one-shot HSE06 on r2SCAN+rVV10 orbitals and geometries run on slab model of the orthorhombic Pca21 HfO2 (110) surface (free-standing, 8 cation layers), biaxially strained by -3%, bare surfaces, polar axis [001] (remark: not checked against measurements; it may have no barrier to the lower form; only metastable; the k-mesh can miss a band edge) finished: ionisation energy (mean of both faces) = 6.26 eV, electron affinity (mean of both faces) = 1.35 eV, theoretical band gap (counting any surface states) = 4.91 eV
one-shot HSE06 on r2SCAN+rVV10 orbitals and geometries run on a free-standing (100) film of 6 cation layers cut from monoclinic (P21/c) Hf0.5Zr0.5O2, Hf and Zr in alternate planes, with 1 × (O replaced by NH) on each face per 27 Å² cell (remark: not checked against measurements; sensitive to the arrangement of H; the k-mesh can miss a band edge) finished: ionisation energy (mean of both faces) = 6.85 eV, electron affinity (mean of both faces) = 1.60 eV, theoretical band gap (counting any surface states) = 5.25 eV
HSE06 on r2SCAN+rVV10 geometries run on a free-standing (101) film of 3 cation layers cut from tetragonal (P42/nmc) ZrO2, indexed on a 3.6 × 3.6 × 5.2 Å cell, with 4 × (O replaced by 2 F) on each face per 45 Å² cell (remark: this method missed its lab check; it may have no barrier to the lower form; only metastable; the k-mesh can miss a band edge) finished: ionisation energy (from the bulk band edge, mean of both faces) = 11.19 eV
one-shot HSE06 on r2SCAN+rVV10 orbitals and geometries run on unsupported 5-cation-layer slab model of the rutile (P42/mnm) TiO2 (101) surface, adsorbate-free (remark: this method missed its lab check; the k-mesh can miss a band edge) finished: ionisation energy (from the bulk band edge, mean of both faces) = 7.47 eV
one-shot HSE06 on r2SCAN+rVV10 orbitals and geometries run on a free-standing (101) film of 6 cation layers cut from tetragonal (P42/nmc) HfO2, indexed on a 3.6 × 3.6 × 5.2 Å cell, 1×2 cell, bare, doped with 2 Al for Hf and 1 O vacancy per 89 Å² cell, dopants in the second cation layer (remark: not checked against measurements; the doped film is only metastable; the k-mesh can miss a band edge) finished: ionisation energy (face near the dopants) = 7.20 eV, ionisation energy (far face) = 8.00 eV, electron affinity (face near the dopants) = 1.57 eV, electron affinity (far face) = 2.37 eV, theoretical band gap (counting any surface states) = 5.64 eV
one-shot HSE06 on r2SCAN+rVV10 orbitals and geometries run on free-standing wurtzite (P6_3mc) AlN(11-20) slab with 10 cation layers, each surface carrying 1 added HCl per 27 Å² (remark: this method missed its lab check; sensitive to the arrangement of H; the k-mesh can miss a band edge) finished: ionisation energy (from the bulk band edge, mean of both faces) = 8.27 eV